First-principles data

Q: What does DFT (LDA) give for ordered Ga$_{0.75}$In$_{0.25}$N [Pm$\bar{3}$m, cubic]?
A: The near-Fermi-level density of states (DOS, window half-width ≈ 0.2 eV) is 0.072 states/eV per atom, the polycrystalline shear modulus in the Voigt-Reuss-Hill approximation is 134.7 GPa, the Hill-averaged Young's modulus is 336.6 GPa, the elastic tensor component C$_{11}$ is 338.7 GPa, the elastic tensor component C$_{12}$ is 166.1 GPa and the elastic tensor component C$_{44}$ is 181.6 GPa.

Task: estimate the revPBE result for TlZr$_3$ [Pm$\bar{3}$n, cubic].
Answer: near-Fermi-level density of states (DOS, window half-width ≈ 0.2 eV) 0.961 states/eV per atom